DFT results

Calculations on one adsorbed Cu atom at an A-type step (square microfacet) of Cu(111) with an alternating Cu–Sn step edge with transition-state theory on RPBE with r²SCAN+rVV10's prefactor (remark: the same calculation in r2SCAN+rVV10 missed its lab check on barriers; the adatom is metastable, as it's lower once it enters or rearranges the surface; the added element's arrangement is assumed) yield a ledge-diffusion hop rate per path along the step bottom at 25 °C of 7e+08 s⁻¹, a ledge-diffusion hop rate per path along the step bottom at 100 °C of 3.8e+09 s⁻¹, a ledge-diffusion hop rate per path along the step bottom at 250 °C of 2.6e+10 s⁻¹ and a ledge-diffusion hop rate per path along the step bottom at 400 °C of 7.7e+10 s⁻¹. Calculations on a single Rh adatom at a B step (with a triangular microfacet), with Cu in every second site of its edge, of Rh(111) with transition-state theory on r²SCAN+rVV10 with PBEsol's prefactor (remark: this method missed its lab check on barriers; the adatom is metastable, as it's lower once it enters or rearranges the surface; the slab's magnetism may be an artefact; the added element's arrangement is assumed) yield a ledge-diffusion hop rate per path along the step bottom at 25 °C of 1800 s⁻¹, a ledge-diffusion hop rate per path along the step bottom at 100 °C of 110000 s⁻¹, a ledge-diffusion hop rate per path along the step bottom at 250 °C of 1.3e+07 s⁻¹ and a ledge-diffusion hop rate per path along the step bottom at 400 °C of 1.8e+08 s⁻¹. With transition-state theory on RPBE with PBEsol's prefactor, we obtain for a single Ti adatom at an A step (with a square microfacet) of Ru(0001) (remark: the same calculation in r2SCAN+rVV10 missed its lab check on barriers) a ledge-diffusion hop rate per path along the step bottom at 25 °C of 320 s⁻¹, a ledge-diffusion hop rate per path along the step bottom at 100 °C of 35000 s⁻¹, a ledge-diffusion hop rate per path along the step bottom at 250 °C of 7.4e+06 s⁻¹ and a ledge-diffusion hop rate per path along the step bottom at 400 °C of 1.4e+08 s⁻¹. Calculations on a lone Ru adatom at a step of W(110) whose edge runs along a close-packed row with transition-state theory on r²SCAN+rVV10 (remark: this method missed its lab check on barriers; the slab's magnetism may be an artefact) yield a ledge-diffusion hop rate per path along the step bottom at 25 °C of 5.9 s⁻¹, a ledge-diffusion hop rate per path along the step bottom at 100 °C of 1300 s⁻¹, a ledge-diffusion hop rate per path along the step bottom at 250 °C of 640000 s⁻¹ and a ledge-diffusion hop rate per path along the step bottom at 400 °C of 2e+07 s⁻¹. With transition-state theory on RPBE with PBEsol's prefactor, we obtain for Cu/Pt(111) (single adatom, B step, triangular microfacet) (remark: the same calculation in r2SCAN+rVV10 missed its lab check on barriers; the program warned about an electronic state) a ledge-diffusion hop rate per path along the step bottom at 25 °C of 1.9e+08 s⁻¹, a ledge-diffusion hop rate per path along the step bottom at 100 °C of 1.2e+09 s⁻¹, a ledge-diffusion hop rate per path along the step bottom at 250 °C of 1e+10 s⁻¹ and a ledge-diffusion hop rate per path along the step bottom at 400 °C of 3.3e+10 s⁻¹. Calculations on a single Rh adatom at a close-packed step of Ir(100) with transition-state theory on PBEsol with r²SCAN+rVV10's prefactor (remark: the same calculation in r2SCAN+rVV10 missed its lab check on barriers) yield a ledge-diffusion hop rate per path along the step bottom at 25 °C of 0.00061 s⁻¹, a ledge-diffusion hop rate per path along the step bottom at 100 °C of 0.98 s⁻¹, a ledge-diffusion hop rate per path along the step bottom at 250 °C of 4500 s⁻¹ and a ledge-diffusion hop rate per path along the step bottom at 400 °C of 480000 s⁻¹. Calculations on a lone Ti adatom at a step of Mo(110) whose edge runs along a close-packed row with transition-state theory on r²SCAN+rVV10 (remark: this method missed its lab check on barriers; the slab's magnetism may be an artefact) yield a ledge-diffusion hop rate per path along the step bottom at 25 °C of 38000 s⁻¹, a ledge-diffusion hop rate per path along the step bottom at 100 °C of 1.5e+06 s⁻¹, a ledge-diffusion hop rate per path along the step bottom at 250 °C of 9.3e+07 s⁻¹ and a ledge-diffusion hop rate per path along the step bottom at 400 °C of 9.4e+08 s⁻¹. With transition-state theory on r²SCAN+rVV10 with RPBE's prefactor, we obtain for a single Ag adatom at a type-A step edge (square microfacet) of Co(0001) (remark: this method missed its lab check on barriers; only a scale, as the barrier is under 3 kT) a ledge-diffusion hop rate per path along the step bottom at 400 °C of 1.3e+11 s⁻¹.